{"formula": "(11-20)-oriented IrB3 surface", "sg": "No. 194", "case": "4.4 Å film", "xc": "r2SCAN meta-GGA", "work function [eV]": 5.32}